| formula | symmetry | method | remark | result |
|---|---|---|---|---|
| CuYbGe | P63/mmc | PBEsol+SOC | - | density of states within about 0.2 eV of the Fermi level 0.461 states/eV per atom |
| YN2 | Fm-3m | hybrid DFT (HSE06) | doubtful: the cell is unstable against strain in DFT | elastic constant C11 -210.2 GPa; elastic constant C12 305.8 GPa; elastic constant C44 46.64 GPa |